amorphous SiO2 with 4.1 OH per nm², reaction C2F3O2* + H* → CF3COOH at a full inhibitor layer of CF3COOH (bound by CF3COOH + OH* → C2O2F3* + H2O; 3.4 per nm²), 1.45 nm² cell / transition-state theory on rev-vdW-DF2//r²SCAN+rVV10 (remark: r2SCAN+rVV10 missed its lab check on layers' densities and losses; one patch of a glass that a learned potential made; the adsorbed product is no minimum; the slab has a lower form) / activation energy from the local Arrhenius slope for gaseous product desorption at 250 °C 0.50 eV / log10 of the desorption rate constant of the gaseous product in s⁻¹ at 250 °C 12.4